Task: estimate the r2SCAN meta-GGA result for AlAs (F-43m) with Si on 6.25% of the Al sites (1.4×10²¹ cm⁻³) (periodic array of neutral dopants, at the undoped r2SCAN lattice) (remark: the same calculation in HSE06 missed its lab check).
Answer: change from spin-orbit coupling in the optical effective mass (undoped host with as many electrons in rigid bands) 0.0 %

Task: estimate the r2SCAN meta-GGA result for F-43m AlAs containing 6.8×10²⁰ cm⁻³ of Ge_As defects (3.12% of As sites) (neutral dopants on a regular lattice, r2SCAN cell of the dopant-free crystal) (remark: the same calculation in HSE06 missed its lab check).
Answer: change from spin-orbit coupling in the optical effective mass (undoped host with as many holes in rigid bands) 25 %